crystal; symmetry; system; experiment; method; result
Fe4B6O13; I-42m; -; -; r2SCAN+U; "modulus of rigidity (G) 76.2 GPa; Young's modulus of elasticity 202 GPa"
Li3BN2; C2/m; -; -; r2SCAN, of the electrons alone; "refraction index 1.906; birefringence magnitude 0.304"
CrNbO4 (chromium niobate); Cmmm; -; -; r2SCAN+U; "largest local moment 2.44 μ_B; magnetisation μ0M 0.00 T; energetic preference for ferromagnetism over the lowest-lying alternative ordering -7.6 meV per magnetic atom"
m-hafnium oxide; -; -; band gap 6.0 eV (monoclinic, approximate); DFT-PBE; computed E_gap 4.04 eV
CsVF6 (cesium hexafluorovanadate(V)); R-3; -; -; r2SCAN+U; formation energy from the elements -3.01 eV/atom
As2TeSeS; P1; -; -; DFT-HSE06; computed E_gap 1.05 eV
SrNiTi2O6; R3; -; -; r2SCAN+U; "largest local moment 1.71 μ_B; magnetisation μ0M 0.00 T; energetic preference for ferromagnetism over the lowest-lying alternative ordering -2.5 meV per magnetic atom"
Li2CdPb; R3m; -; -; DFT-r2SCAN; net magnetic moment μ 0.00 Bohr magnetons per atom
Fe3O4 (iron(II,III) oxide); C2/m; -; Fe3O4 (cubic, Fd-3m): saturation moment per atom 0.571 μB; r2SCAN+U; net magnetic moment μ 0.00 Bohr magnetons per atom
Co2O(PO4); Pnma; -; -; r2SCAN+U; V/N 10.8 Å³/atom
Cu2Cd(CN)4; C2/m; -; -; DFT-r2SCAN; formation energy from the elements 0.30 eV/atom
Sr3LaP3; Cc; temperature: 300, doping: 20; -; scattering in proportion to the density of states in r2SCAN with spin-orbit coupling; "Seebeck coefficient at 300 K and an electron concentration of 10²⁰ cm⁻³ with a scattering rate proportional to the density of states -284 uV/K; Seebeck coefficient α at 300 K for 10²⁰ cm⁻³ hole doping with relaxation time τ ∝ 1/DOS 49 uV/K"